Computed values

Crystal, System, Functional, Remark, "E_bind (> 0 if bound) relative to interstitial F 4.0 Å into amorphous HfO₂, E_F at VBM (a-InGa₃Zn₂O₈) [eV]"
an O vacancy with added F near the interface of amorphous HfO2 on amorphous InGa3Zn2O8, 2.0 Å into the amorphous HfO2 from interface 1, r2SCAN meta-GGA, one site in one model; includes a wider rearrangement of the stack; a lower state of another sort isn't counted; a lower structure may be missing; not checked against measurements, 0.46